Computed values

M'-O<sub>4</sub>TaY, substitutional bismuth impurity at the tantalum site (BiTa), 1 in 4 by TM (remark: doubtful: it includes the strain energy of another functional's geometry) => energy of substitution 7.28 eV
Mg3PdAl3Ge2 in P-62m, (10-10) surface, 11.7 Å film by WC (remark: doubtful: it includes the strain energy of another functional's geometry) => surface energy σ 0.96 J m-2
Pd<sub>5</sub>Sc<sub>4</sub>Y in No. 123 by SOGGA (remark: doubtful: it includes the strain energy of another functional's geometry) => ΔE<sub>f</sub> -0.84 eV per atom
CN<sub>2</sub>NbTi<sub>2</sub> in No. 107, (100) slab, 9.1 Å film by HSE06 (remark: doubtful: it includes the strain energy of another functional's geometry) => surface energy σ 3.01 J m-2